Calculated properties

crystal & case & functional & result \\
\hline
gaseous Co(NH2)(cod)⁻ & doublet, anion of: amido(1,5-cyclooctadiene)cobalt & ωB97X-D3(BJ) & Co–N distance 1.912 angstrom; shortest Co–C bond length (central atom to ligand) 2.007 angstrom; center-to-ligand d_max(Co–C) 2.066 angstrom; N-Co-cod angle 157 degrees \\
transition state of the gas-phase ligand exchange Co(Me-amd)2 + BH3 → CoH(Me-amd) + BH2N(C(CH3)(NCH3))(CH3) & quartet path, step 2 of 2; Me-amd: N,N'-dimethylacetamidinate & ωB97X-D3(BJ) & distance between the Co and N atoms whose bond is broken in the reaction 2.10 angstrom; Mayer bond order of the Co–N bond broken in the reaction 0.36; distance between the B and H atoms whose bond is broken in the reaction 3.40 angstrom; Mayer bond order of the B–H bond broken in the reaction 0.00; Co–H separation for the bond created by the reaction 1.61 angstrom; Co-H Mayer bond order (bond formed by the reaction) 0.94 \\